First-principles data

Formula & Space group & Case & Functional & Remark & Result \\
\hline
the reaction HI* → H* + I* on Mo(110) precovered with 4.5 N(CH3)2 per nm² & - & 1.12 nm² cell & optB88-vdW//rev-vdW-DF2 & the same calculation in rev-vdW-DF2 missed its lab check on clean surfaces' barriers; the layer rearranges into a higher form than its reference, and a lower one may exist; the saddle is mainly another motion than the bond's breaking & transition-state energy relative to the adsorbed reactant 0.27 eV; reverse E$_{a}$ relative to isolated adsorbed products 2.61 eV \\
amorphous SiO$_{2}$ slab bearing 4.1 OH per square nanometer of surface & - & band of the Si-O stretch of OH bonded to Si (the lower in wavenumber of 2 such; one mode per cell) at the reacting site after the step O-H* + O-Hf(OH)3* → (O)2Hf(OH)2* + H2O (earlier: HfCl4 binds at O-H and loses Cl as HCl, then H2O replaces the grafted group's Cl with OH, releasing HCl (three times)), supercell cross-section 1.5 nm² & GGA-PBEsol & one small patch, and a learned potential made the glass; the product may have lower forms & avg. bond length (stretching bonds) 1.601 Å \\
θ-aluminum(III) oxide & - & N–vacancy defect pair (NO–VAl), charge -3, spin 1/2, on the Al site with 4 O at a mean 1.77 Å and the O site with 3 Al at a mean 1.83 Å, about Cs symmetry, nucleus: Al with 4 O at 1.75 to 1.78 Å, 4.25 Å from the atom with the most spin & HSE06 hybrid DFT & the isotropic part lacks core polarization & isotropic component of the aluminum-27 hyperfine interaction 5.95 MHz; ²⁷Al anisotropic hyperfine constant b (A∥ = a + 2b) 0.74 MHz \\
elemental silicon (Si) & - & Zn–Na defect pair (Zn$_{Si}$–Na$_{i}$), charge 0, spin 1/2, about Cs symmetry, nucleus: Zn with 4 Si at 2.29 to 2.71 Å and 1 Na at 2.50 Å, part of the defect, 2.71 Å from the atom with the most spin & DD-PBE0 on HSE06 geometries & probably depends on the cell's size; the isotropic part lacks core polarization & isotropic part of the zinc-67 hyperfine coupling -1.61 MHz; Zn-67 anisotropic HFCC A$_{dip}$ (A∥ = A$_{iso}$ + 2A_dip) 5.95 MHz \\
diffusion of the substitutional P–Al-vacancy pair along the Σ3 (111)[1$\bar{1}$0] STGB of CsCl-type RhAl & - & - & RPBE & not checked against measurements & migration activation energy E$_{a}$,m parallel to [1$\bar{1}$0] 1.46 eV; migration activation energy E$_{a}$,m parallel to [11$\bar{2}$] 1.46 eV; lowest-direction migration energy relative to bulk -0.67 eV; migration barrier in the easiest direction minus the bulk's, plus the segregation energy -2.32 eV \\
gaseous Hf(NMe2)3(OAc) & - & name: (acetato)tris(dimethylamido)hafnium & G0W0@ωB97X-D3(BJ)//ωB97X-D3(BJ) & not checked against measurements & vertical ionization energy from occupied level 13 (counted from the HOMO, degenerate levels as one) 14.8 eV; vertical ionization energy from occupied level 14 (counted from the HOMO, degenerate levels as one) 15.0 eV; vertical ionization energy from occupied level 15 (counted from the HOMO, degenerate levels as one) 15.4 eV; vertical ionization energy from occupied level 16 (counted from the HOMO, degenerate levels as one) 15.7 eV; vertical ionization energy from occupied level 17 (counted from the HOMO, degenerate levels as one) 16.1 eV; vertical ionization energy from occupied level 18 (counted from the HOMO, degenerate levels as one) 16.4 eV \\
orthorhombic disilicon dinitride oxide (Si$_{2}$N$_{2}$O) & Cmc2$_{1}$ & C–vacancy defect pair (CN–VN), most stable geometry for each charge state & r2SCAN meta-GGA & the supercell may bias an open shell's anisotropy; not checked against measurements & dE_f/dε_∥ ((001) biaxial strain, tension positive, charge state -1, E$_{F}$ = E$_{VBM}$) 88 meV/%; slope of defect formation energy vs. tensile strain, uniaxial stress along [100], charge -1, Fermi level at the valence band edge -5 meV/% \\
In-Ga-Zn oxide (amorphous, 2:1:3 metal atomic ratio) & - & O atom (of a hydroxyl; neighbours Zn at 2.06 Å (which has 4 O), In at 2.08 Å (5 O), Zn at 2.14 Å (5 O); H at 1.037 Å; 1.04 Å from the defect) at interstitial H (charge +1; as a hydroxyl; nearest metals In at 2.4 Å, Zn at 2.4 Å, Zn at 2.5 Å, Zn at 2.6 Å and Zn at 2.7 Å) & HSE06 ΔSCF on r2SCAN geometries & a learned potential made the glass; without the cell's charged background, about 0.2 eV higher per unit of positive charge & XPS chemical shift ΔE$_{b}$ of the O 1s level relative to its mean in the defect-free film 1.06 eV \\
amorphous In-Ga-Zn oxide (In:Ga:Zn = 1:4:1) & - & O atom (bonded to 1 In and 3 Ga; 3.20 Å from the defect) at an O vacancy (charge +2; the missing O was bonded to 3 Ga; nearest metals Ga at 1.6 Å, Ga at 2.3 Å, Ga at 3.0 Å, Ga at 3.2 Å and Ga at 3.3 Å) & LAK on r2SCAN geometries & such values missed their lab check; a learned potential made the glass; includes a lasting rearrangement of the glass & nuclear quadrupole coupling constant C_Q of ¹⁷O -3.41 MHz \\
aqueous cleavage of the Si-Si bond of Si(OH)3-SiH2CH3 (a cluster model of carbon-doped silicon) by water & - & pure water, 3 explicit water molecules added, associative alternative to the lowest pathway identified & LC-ωPBE-D3(BJ)/SMD//B3LYP-D4 & this method missed its lab check & maximum Gibbs energy rise from the reactants or any minimum to a later transition state at 25 °C 141.1 kJ/mol \\
TS1 for Si–O bond cleavage in Si(OSiH$_{3}$)F$_{2}$-OSiH$_{3}$ (SiO$_{2}$ cluster model) by aqueous OH⁻ & - & 4 further explicit waters, etchant at 1 mol/L, associative path; at this point: Si-O forms and H transfer & B3LYP-D4/C-PCM & - & silicon–oxygen separation along the bond to the leaving group 1.610 Å; modulus of the imaginary frequency ω$_{i}$ 234 cm⁻¹; silicon–oxygen separation along the forming bond 2.355 Å; angle between the forming bond and the leaving-group bond 83 degrees \\
m-hafnium(IV) oxide & - & H–O defect pair (H$_{i}$–O$_{i}$), total spin moment of 1 μB in the 0 charge state and 0 μB in the -1 charge state & DD-r2SCAN + one-dimensional multiphonon theory with HSE06 coupling & one charge is never the lowest (negative U); the host also self-traps holes; from an extrapolated curve; near or past the s-wave limit, so it only shows fast capture; such values missed their lab check badly, and real capture can be far faster & direct multiphonon hole capture cross-section at room temperature, charge state -1 7.8e-15 cm² \\
tetragonal iridium(IV) oxide (IrO$_{2}$) & P4$_{2}$/mnm & He bound to the O vacancy, He with 5 O and 2 Ir neighbors & r2SCAN meta-GGA & - & energy quantum of the softest of the three localised helium vibrations with the host held fixed 42 meV; energy quantum of the second-highest of the three localised helium vibrations with the host held fixed 69 meV; highest vibrational mode energy ħω of He (host atoms fixed) 101 meV \\
uncovered (0001) face of ruthenium & - & O atom (bonded to C and Ru; O-C 1.27 Å, O-Ru 2.05 Å) of intact adsorbed Ru(acac)3, at a coverage of 0.63/nm² & PBEsol ΔSCF on r2SCAN+rVV10 geometries & not checked against measurements; partly dissociated, with a bond stretched by over 18%; a charge-transfer final state, so the main line may lie higher & E$_{B}$(O 1s) + Φ(adsorbate-free surface) − E$_{B}$(O 1s of O bonded to 2 H in gas-phase H$_{2}$O) -3.25 eV \\
dangling bond on a Si atom bonded to three N, with O added, near the interface of Si$_{3}$N$_{4}$ on the polar orientations of GaN & - & 1.0 Å inside the a-Si$_{3}$N$_{4}$ layer, measured from interface 2 with the N-face (000$\bar{1}$) of GaN & TASK & one site in one model; shallow levels aren't counted; a lower structure may be missing; the passivant also bonds to other atoms; its rebonding leaves an atom further out short of a bond & thermodynamically stable charge state for E$_{F}$ at the GaN valence band maximum 1 e; q (E$_{F}$ at GaN CBM) -1 e \\
gaseous BMe3(SMe2)⁺ & - & doublet, cation of: (dimethyl sulfide)trimethylboron & ωB97X-D3(BJ) & - & maximum bond angle θ(C-B-S) 116 degrees \\